crystal, functional, remark, ω_max(Γ) [cm⁻¹]
ilmenite-type lithium metaarsenate, r2SCAN, without LO-TO splitting, 742